[HSE12s] Rb2CuNiCl6 in P-3m1: largest local spin magnetic moment μ_spin = 1.727 Bohr magnetons
[WC] CsScMnI6 in P312, biaxial ε∥ = -1.5%, (0001) plane: largest local spin magnetic moment μ_spin = 4.377 Bohr magnetons